Simulation summary

r2SCAN predicts that tetragonal ScTiAl₂ [P4/mmm] has an ε″ (interband, 0.5 eV) of 38, an ε″ (interband, 0.75 eV) of 33, an ε″ (interband, 1 eV) of 34, an ε″ (interband, 1.25 eV) of 27, an ε″ (interband, 1.5 eV) of 22 and an ε″ (interband, 2 eV) of 17. r2SCAN gives tetragonal Pt₄Zn₃In [I4/mmm] an ε″ (interband, 0.5 eV) of 12, an ε″ (interband, 0.75 eV) of 22, an ε″ (interband, 1 eV) of 17, an ε″ (interband, 1.25 eV) of 18, an ε″ (interband, 1.5 eV) of 13 and an ε″ (interband, 2 eV) of 11. r2SCAN gives hexagonal Rh₃Sn [P6₃/mmc] an ε″ (interband, 0.5 eV) of 66, an ε″ (interband, 0.75 eV) of 47, an ε″ (interband, 1 eV) of 53, an ε″ (interband, 1.25 eV) of 48, an ε″ (interband, 1.5 eV) of 43 and an ε″ (interband, 2 eV) of 29. r2SCAN predicts that monoclinic Ca₃Pd₃Ga₈ [C2/m] has an ε″ (interband, 3 eV) of 12 and an ε″ (interband, 5 eV) of 6.2. r2SCAN gives orthorhombic HfMoAl [Imma] an ε″ (interband, 3 eV) of 14 and an ε″ (interband, 5 eV) of 7.3. r2SCAN gives tetragonal YNi₃Ga₄ [P4/mmm] an ε″ (interband, 0.5 eV) of 98, an ε″ (interband, 0.75 eV) of 51, an ε″ (interband, 1 eV) of 26, an ε″ (interband, 1.25 eV) of 18, an ε″ (interband, 1.5 eV) of 13 and an ε″ (interband, 2 eV) of 14. r2SCAN gives hexagonal Zr₂RuGa₃ [P6₃/mmc] an ε″ (interband, 0.5 eV) of 43, an ε″ (interband, 0.75 eV) of 40, an ε″ (interband, 1 eV) of 37, an ε″ (interband, 1.25 eV) of 27, an ε″ (interband, 1.5 eV) of 25 and an ε″ (interband, 2 eV) of 21. r2SCAN gives monoclinic PdAu [P2/m] an ε″ (interband, 0.5 eV) of 41, an ε″ (interband, 0.75 eV) of 35, an ε″ (interband, 1 eV) of 35, an ε″ (interband, 1.25 eV) of 27, an ε″ (interband, 1.5 eV) of 22 and an ε″ (interband, 2 eV) of 17. r2SCAN gives orthorhombic Ag₅Se₂S [Imm2] an ε″ (interband, 0.5 eV) of 11, an ε″ (interband, 0.75 eV) of 15, an ε″ (interband, 1 eV) of 3.8, an ε″ (interband, 1.25 eV) of 1.8, an ε″ (interband, 1.5 eV) of 1.6 and an ε″ (interband, 2 eV) of 3.3. r2SCAN predicts that trigonal Li₆MgPb₂ [P-3m1] has an ε″ (interband, 0.5 eV) of 21, an ε″ (interband, 0.75 eV) of 6.2, an ε″ (interband, 1 eV) of 11, an ε″ (interband, 1.25 eV) of 40, an ε″ (interband, 1.5 eV) of 21 and an ε″ (interband, 2 eV) of 20. r2SCAN gives Ni3Sb [Pmmn] an ε″ (interband, 3 eV) of 8.5 and an ε″ (interband, 5 eV) of 8.4. r2SCAN gives hexagonal Mg₃In [P6₃/mmc] an ε″ (interband, 3 eV) of 5.4 and an ε″ (interband, 5 eV) of 0.90. r2SCAN predicts that hexagonal YMg₂Cu₃ [P6₃/mmc] has an ε″ (interband, 0.5 eV) of 106, an ε″ (interband, 0.75 eV) of 51, an ε″ (interband, 1 eV) of 35, an ε″ (interband, 1.25 eV) of 30, an ε″ (interband, 1.5 eV) of 22 and an ε″ (interband, 2 eV) of 9.2. r2SCAN predicts that cubic Fr₂NaCdF₆ [Fm-3m] has an ε″ (interband, 3 eV) of 0.00 and an ε″ (interband, 5 eV) of 0.00. r2SCAN gives orthorhombic Ba₃AgAu₂ [Cmmm] an ε″ (interband, 3 eV) of 5.2 and an ε″ (interband, 5 eV) of 4.9. r2SCAN predicts that rock-salt ScSe has an ε″ (interband, 0.5 eV) of 5.7, an ε″ (interband, 0.75 eV) of 2.5, an ε″ (interband, 1 eV) of 2.3, an ε″ (interband, 1.25 eV) of 2.1, an ε″ (interband, 1.5 eV) of 2.3 and an ε″ (interband, 2 eV) of 2.0. r2SCAN gives rhombohedral BaPt₂CuZn₄ [R-3m] an ε″ (interband, 3 eV) of 5.8 and an ε″ (interband, 5 eV) of 4.7. r2SCAN gives orthorhombic Ca₃MgPd₃ [Cmcm] an ε″ (interband, 3 eV) of 6.2 and an ε″ (interband, 5 eV) of 4.1. r²SCAN+rVV10 gives antiperovskite La3InO [Pm-3m] an ε″ (interband, 3 eV) of 6.3 and an ε″ (interband, 5 eV) of 6.6. r2SCAN gives LaAgZnGe2 [I-4m2] an ε″ (interband, 3 eV) of 17 and an ε″ (interband, 5 eV) of 9.3. r2SCAN gives monoclinic AgGa₂Sn [C2/c] an ε″ (interband, 0.5 eV) of 178, an ε″ (interband, 0.75 eV) of 99, an ε″ (interband, 1 eV) of 68, an ε″ (interband, 1.25 eV) of 44, an ε″ (interband, 1.5 eV) of 35 and an ε″ (interband, 2 eV) of 22. r2SCAN gives Nb5Ru6Ge [Immm] an ε″ (interband, 3 eV) of 31 and an ε″ (interband, 5 eV) of 15. r2SCAN predicts that tetragonal NaAlGe [P4/nmm] has an ε″ (interband, 0.5 eV) of 1.9, an ε″ (interband, 0.75 eV) of 2.0, an ε″ (interband, 1 eV) of 1.1, an ε″ (interband, 1.25 eV) of 1.7, an ε″ (interband, 1.5 eV) of 1.8 and an ε″ (interband, 2 eV) of 3.1. r2SCAN gives cubic TaNbFe₄ [F-43m] an ε″ (interband, 3 eV) of 18 and an ε″ (interband, 5 eV) of 12.